Simulation summary

| Compound | Case | Theory | Remark | Result |
|---|---|---|---|---|
| Sn on In's site with added F near the interface of amorphous HfO2 on amorphous In2O3 | 0.3 Å into the amorphous In2O3 from interface 1 | HSE06 | one site in one model; its depth differs with its charge; not checked against measurements | energy required to remove the F atom to a free atom, with the Fermi level at the CBM of amorphous In2O3 3.30 eV |
| V_O + F near the interface of m-HfO2(001) on amorphous SiO2 | distance from interface 1 into the amorphous SiO2: 2.0 Å | HSE06 | one site in one model; a nearby site is lower; a lower state of another sort isn't counted; not checked against measurements | binding energy (positive if bound) relative to a free F atom (Fermi level at the CBM of monoclinic HfO2) 7.00 eV |